DFT results

At the transition-state theory on rev-vdW-DF2//r²SCAN+rVV10 level, HfCl4 adsorbed on a full inhibitor layer of trichloro(propyl)silane (bound by Si(nPr)Cl3 → SiC3H7* + 3 Cl*; 1.3 per nm²), less one molecule per cell, on clean W(110) surface (cell footprint 1.48 nm²) (remark: not checked against measurements; with estimated vibrations) shows an Arrhenius desorption activation energy of the intact molecule at 250 °C of 2.67 eV, a log10 of the first-order rate constant for molecular desorption in s⁻¹ at 150 °C of -13.5, a log10 of the first-order rate constant for molecular desorption in s⁻¹ at 250 °C of -7.4 and a log10 of the first-order rate constant for molecular desorption in s⁻¹ at 350 °C of -3.3. At the transition-state theory on rev-vdW-DF2//r²SCAN+rVV10 level, bis(ethylcyclopentadienyl)ruthenium adsorbed on a full inhibitor layer of aniline (bound by aniline → C6H6N* + ½ H2; 2.6 per nm²), less one molecule per cell, on clean Mo(110) surface (cell footprint 1.54 nm²) (remark: not checked against measurements; with estimated vibrations) shows an Arrhenius desorption activation energy of the intact molecule at 250 °C of 0.98 eV, a log10 of the first-order rate constant for molecular desorption in s⁻¹ at 150 °C of 6.7, a log10 of the first-order rate constant for molecular desorption in s⁻¹ at 250 °C of 9.0 and a log10 of the first-order rate constant for molecular desorption in s⁻¹ at 350 °C of 10.5. According to transition-state theory on r²SCAN+rVV10, bis(ethylcyclopentadienyl)ruthenium adsorbed on a full inhibitor layer of acetylacetone (enol) (bound by Hacac → C5H7O2* + ½ H2; 2.7 per nm²) on clean Cu(111) surface (cell footprint 1.48 nm²) (remark: not checked against measurements; with estimated vibrations) has an Arrhenius desorption activation energy of the intact molecule at 250 °C of 0.60 eV, a log10(ν_des / s⁻¹) for desorption of the intact molecule at 250 °C of 18.2, a log10 of the first-order rate constant for molecular desorption in s⁻¹ at 150 °C of 11.1 and a log10 of the first-order rate constant for molecular desorption in s⁻¹ at 250 °C of 12.5. According to transition-state theory on rev-vdW-DF2//r²SCAN+rVV10, MoOCl4 adsorbed on a full inhibitor layer of (dimethylamino)trimethylsilane (bound by SiMe3(NMe2) + H* → SiC3H9* + C2H7N; 2.7 per nm²), less one molecule per cell, on a-Al2O3 with an OH site density of 7.2 sites/nm² (cell footprint 1.11 nm²) (remark: not checked against measurements; one patch of a glass that a learned potential made; the slab has a lower form; with estimated vibrations) has an Arrhenius desorption activation energy of the intact molecule at 400 °C of 0.59 eV, a log10 of the first-order rate constant for molecular desorption in s⁻¹ at 250 °C of 10.8, a log10 of the first-order rate constant for molecular desorption in s⁻¹ at 400 °C of 12.1 and a log10 of the first-order rate constant for molecular desorption in s⁻¹ at 550 °C of 12.9. According to transition-state theory on ωB97M-V//r²SCAN+rVV10, hexamethyldisilazane adsorbed on model SiOCH: methylated a-SiO2, 2.8 Si-CH3 nm⁻², 1.4 OH nm⁻² (cell footprint 1.45 nm²) (remark: not checked against measurements; one patch of a glass that a learned potential made; the slab may have a lower form) has an Arrhenius desorption activation energy of the intact molecule at 250 °C of 0.90 eV, a log10 of the first-order rate constant for molecular desorption in s⁻¹ at 150 °C of 8.0, a log10 of the first-order rate constant for molecular desorption in s⁻¹ at 250 °C of 10.1, a log10 of the first-order rate constant for molecular desorption in s⁻¹ at 350 °C of 11.5 and a log10 of the first-order rate constant for molecular desorption in s⁻¹ at 450 °C of 12.5. According to transition-state theory on r²SCAN+rVV10, bis(ethylcyclopentadienyl)ruthenium adsorbed on a full inhibitor layer of butanethiol (bound by BuSH + OH* → C4H9S* + H2O; 3.3 per nm²) on amorphous HfO2 with 6.7 OH per nm² (1.19 nm² cell) (remark: not checked against measurements; one patch of a glass that a learned potential made; with estimated vibrations) has an Arrhenius desorption activation energy of the intact molecule at 250 °C of 0.70 eV, a log10(ν_des / s⁻¹) for desorption of the intact molecule at 250 °C of 18.2, a log10 of the first-order rate constant for molecular desorption in s⁻¹ at 150 °C of 9.9, a log10 of the first-order rate constant for molecular desorption in s⁻¹ at 250 °C of 11.5 and a log10 of the first-order rate constant for molecular desorption in s⁻¹ at 350 °C of 12.6. According to transition-state theory on rev-vdW-DF2//r²SCAN+rVV10, HCOOH adsorbed on bare TiN(100) (1.16 nm² cell) (remark: not checked against measurements) has an Arrhenius desorption activation energy of the intact molecule at 250 °C of 0.98 eV, a log10 of the first-order rate constant for molecular desorption in s⁻¹ at 150 °C of 5.4, a log10 of the first-order rate constant for molecular desorption in s⁻¹ at 250 °C of 7.7, a log10 of the first-order rate constant for molecular desorption in s⁻¹ at 350 °C of 9.2 and a log10 of the first-order rate constant for molecular desorption in s⁻¹ at 450 °C of 10.3. At the transition-state theory on HSE06-D3(BJ)//r²SCAN+rVV10 level, tricarbonyl(trimethylenemethane)ruthenium adsorbed on a full inhibitor layer of trimethoxy(propyl)silane (bound by Si(nPr)(OMe)3 + H* → SiC5H13O2* + CH4O; 2.0 per nm²) on amorphous TiO2 with 4.1 OH per nm² (1.46 nm² cell) (remark: not checked against measurements; one patch of a glass that a learned potential made; with estimated vibrations) shows an Arrhenius desorption activation energy of the intact molecule at 250 °C of 0.59 eV, a log10 of the first-order rate constant for molecular desorption in s⁻¹ at 150 °C of 10.5, a log10 of the first-order rate constant for molecular desorption in s⁻¹ at 250 °C of 11.9 and a log10 of the first-order rate constant for molecular desorption in s⁻¹ at 350 °C of 12.8. According to transition-state theory on r²SCAN+rVV10, MoOF4 adsorbed on W native oxide, modeled as a-WO3 with 4.1 OH/nm² (cell footprint 1.46 nm²) (remark: not checked against measurements; one patch of a glass that a learned potential made) has an Arrhenius desorption activation energy of the intact molecule at 250 °C of 0.92 eV, a log10(ν_des / s⁻¹) for desorption of the intact molecule at 250 °C of 17.1, a log10 of the first-order rate constant for molecular desorption in s⁻¹ at 150 °C of 6.1, a log10 of the first-order rate constant for molecular desorption in s⁻¹ at 250 °C of 8.2, a log10 of the first-order rate constant for molecular desorption in s⁻¹ at 350 °C of 9.6 and a log10 of the first-order rate constant for molecular desorption in s⁻¹ at 450 °C of 10.6. According to transition-state theory on rev-vdW-DF2//r²SCAN+rVV10, (2,4-dimethylpentadienyl)(ethylcyclopentadienyl)ruthenium adsorbed on a full inhibitor layer of aniline (bound by aniline → C6H6N* + ½ H2; 1.9 per nm²), less one molecule per cell, on bare Ru(0001) (1.57 nm² cell) (remark: not checked against measurements; with estimated vibrations) has an Arrhenius desorption activation energy of the intact molecule at 250 °C of 1.19 eV, a log10 of the first-order rate constant for molecular desorption in s⁻¹ at 150 °C of 3.8, a log10 of the first-order rate constant for molecular desorption in s⁻¹ at 250 °C of 6.5 and a log10 of the first-order rate constant for molecular desorption in s⁻¹ at 350 °C of 8.3. According to transition-state theory on r²SCAN+rVV10, HfCl4 adsorbed on a full inhibitor layer of butylamine (bound by BuNH2 → C4H11N*; 1.7 per nm²), less one molecule per cell, on amorphous Si3N4 with 4.3 NH2 and 4.3 NH per 100 Å² of surface (cell footprint 1.16 nm²) (remark: not checked against measurements; one patch of a glass that a learned potential made; the slab has a lower form; with estimated vibrations) has an Arrhenius desorption activation energy of the intact molecule at 250 °C of 2.71 eV, a log10(ν_des / s⁻¹) for desorption of the intact molecule at 250 °C of 18.8, a log10 of the first-order rate constant for molecular desorption in s⁻¹ at 150 °C of -13.5, a log10 of the first-order rate constant for molecular desorption in s⁻¹ at 250 °C of -7.3 and a log10 of the first-order rate constant for molecular desorption in s⁻¹ at 350 °C of -3.1.